DFT results

r²SCAN+rVV10 predicts that an O atom (in CO; bonded to C; accepting an H bond from N) of reacted CO (turned into CH2NO (with NH2 from the slab, on Ga)) on GaN(10-10) with one NH2 on each surface Ga atom and one H on each surface N atom (1.01 nm⁻² coverage) (remark: other products may be lower) has a bond length O-C of 1.23 Å, a hydrogen-bond length from H to its acceptor (accepted from N) of 2.08 Å and a height above the adsorbate-free surface's top heavy atom of 0.9 Å.
r²SCAN+rVV10 predicts that an O atom (in CO; bonded to C, and to W of the surface) of the adsorbed product of the step Ni(CO)4 → Ni(CO)3* + CO* on clean (110) surface of tungsten (0.88 nm⁻² coverage) (remark: the product may have lower forms) has a bond length O-C of 1.25 Å, a bond length O-W (to the surface) of 2.26 Å and a height above the adsorbate-free surface's top heavy atom of 2.2 Å.
r²SCAN+rVV10 gives an O atom (bonded to C, and to Hf of the surface) of intact adsorbed RuCpEt(CO)2 on OH-terminated m-HfO2(-111) (terminal OH: 2.3 nm⁻², bridging OH: 2.3 nm⁻²) (0.76 nm⁻² coverage) a bond length O-C of 1.17 Å, a bond length O-Hf (to the surface) of 2.43 Å and a height above the adsorbate-free surface's top heavy atom of 0.7 Å.
r²SCAN+rVV10 gives an O atom (in C5O5W; bonded to C; 1.7 Å above the adsorbate-free surface's top heavy atom; one of 4 alike) of reacted W(CO)6 (split into C5O5W (on Ge) and CO (on Ge)) on adsorbate-free Ge(100) with buckled Ge-Ge dimers in a p(2×2) arrangement (0.78 nm⁻² coverage) (remark: other products may be lower) a bond length O-C of 1.15 Å.
r²SCAN+rVV10 predicts that an O atom (in C4H10O2Sb; bonded to C and Sb) of the adsorbed product of the step O-H* + Sb(OEt)3 → O-Sb(OEt)2* + EtOH on α-cristobalite SiO2(101) slab with single (Q3) silanols at a coverage of 4.9 nm⁻² (0.61 nm⁻² coverage) (remark: the product may have lower forms) has a bond length O-C of 1.43 Å, a bond length O-Sb of 1.94 Å and a height above the adsorbate-free surface's top heavy atom of 2.3 Å.
r²SCAN+rVV10 predicts that an O atom (in C2F3O2; bonded to C, and to 2 Y of the surface) of the adsorbed product of the step OH* + CF3COOH → O2CCF3* + H2O on bixbyite-phase Y2O3(111) after hydroxylation, with 3.1 OH/nm² in bridging positions (0.52 nm⁻² coverage) (remark: the product may have lower forms) has a bond length O-C of 1.26 Å, a shortest bond length O-Y (to the surface) of 2.62 Å, a longest bond length O-Y (to the surface) of 2.63 Å and a height above the adsorbate-free surface's top heavy atom of 0.3 Å.